Calculations on La2Pt8Sn (Amm2) with r2SCAN yield an electric field gradient (EFG) Vzz at lanthanum nuclei of -6.87 ×10²¹ V/m², a ηQ(La) of 0.48, an absolute value of eQV_zz/h at the lanthanum nucleus of 34.2 MHz, a highest-frequency La NQR line of 7.16 MHz, an electric field gradient (EFG) Vzz at tin nuclei of -13.0 ×10²¹ V/m² and a ηQ(Sn) of 0.53.
Calculations on BaCo2Sn2O7 (C2/m) with r2SCAN+U yield an electric field gradient (EFG) Vzz at barium nuclei of -5.07 ×10²¹ V/m², a ηQ(Ba) of 0.02, an absolute value of eQV_zz/h at the barium nucleus of 29.0 MHz, a highest-frequency Ba NQR line of 14.5 MHz, an electric field gradient (EFG) Vzz at cobalt nuclei of 9.86 ×10²¹ V/m² and a ηQ(Co) of 0.14.